Computed values

When ordered Ge0.25Si0.75O2 in C2, No. 5 (+2% equibiaxial strain in (100)) is calculated with PET-OMat-S+D3(BJ) (machine-learned potential), the volume is 14.5 Å³/atom.
When CdZn3O4 in Amm2 (-0.5% biaxial strain in the (001) plane) is calculated with PET-OMAD-S (machine-learned potential), the volume is 12.8 Å³/atom.
When SnGe2Te3 in P4/mmm, No. 123 is calculated with PBEsol, the volume is 27.7 Å³/atom.
When ordered Sc0.5Ga0.5N in P3m1, No. 156 (-1% equibiaxial strain in (11-20)) is calculated with BLYP, the volume is 13.6 Å³/atom.
We ran PET-OMat-S (machine-learned potential) on ordered PdTe0.5Se1.5 in P21, No. 4 (under uniaxial strain of -1% in the [001] direction) and found that its volume is 21.7 Å³/atom.
We ran PBEsol on LaYAl2O6 in R32, No. 155 (+1.6% equibiaxial strain in (0001)) and found that its volume is 10.7 Å³/atom.
We ran PBEsol on Zn3InGaO6 in R3m and found that its volume is 11.8 Å³/atom.
We ran GFN1-xTB (tight binding) on TaW2MoSe8 in P3m1, No. 156 (-2.4% equibiaxial strain in (0001)) and found that its volume is 18.2 Å³/atom.
When ordered CoGe0.5Si0.5 in P21, No. 4 (under uniaxial strain of -1% in the [100] direction) is calculated with PBEsol, the volume is 11.2 Å³/atom.
We ran PBE on Mn2IrCu in Pmmm, No. 47 (under uniaxial strain of -2.4% in the [100] direction) and found that its volume is 12.9 Å³/atom.
We ran SevenNet-l3i5 (machine-learned potential) on CdHgSTe in P3m1 and found that its volume is 31.5 Å³/atom.
When Na3LiS4 in P-6m2 (-1% uniaxial strain along [0001]) is calculated with PBE, the volume is 21.2 Å³/atom.
When LiBaAs in P-6m2, No. 187 is calculated with MACE-MPA-0 (machine-learned potential), the volume is 27.6 Å³/atom.
When ordered CdSe0.5Te0.5 in P-4m2, No. 115 is calculated with bond-order (force field), the volume is 30.6 Å³/atom.
We ran r2SCAN on IrCu in P-6m2, No. 187 and found that its volume is 13.2 Å³/atom.
We ran MACE-MPA-0 (machine-learned potential) on HfWTe8 in P422, No. 89 (-0.75% equibiaxial strain in (001)) and found that its volume is 29.7 Å³/atom.
When CoNi3Si8 in Pmmm, No. 47 is calculated with GFN1-xTB (tight binding), the volume is 14.5 Å³/atom.
When NaMgHBr2 in Pmmm, No. 47 (under 1 GPa pressure) is calculated with PBE, the volume is 21.4 Å³/atom.
We ran SevenNet-0+D3(BJ) (machine-learned potential) on ordered AlP0.5As0.5 in R3m, No. 160 and found that its volume is 21.5 Å³/atom.
When ordered Hf0.25Ti0.75O2 in P2/m, No. 10 is calculated with PET-OMat-S (machine-learned potential), the volume is 11.2 Å³/atom.
We ran rVV10 on GaBP2 in P-3m1, No. 164 (remark: doubtful: it relaxed to a cell whose proportions differ from the given one's by over 8%) and found that its volume is 15.9 Å³/atom.
When ScTaC2 in R-3m, No. 166 (-0.8% equibiaxial strain in (0001)) is calculated with r2SCAN, the volume is 11.6 Å³/atom.
We ran PBEsol on SnTiN2 in Ima2, No. 46 and found that its volume is 14.8 Å³/atom.
When TaCoRe in P3m1, No. 156 is calculated with PBE, the volume is 14.9 Å³/atom.